## monoclinic TiNa2Se3 [C2/m]
r2SCAN+rVV10 results
modulus of rigidity (G): 27 GPa
E-modulus: 67 GPa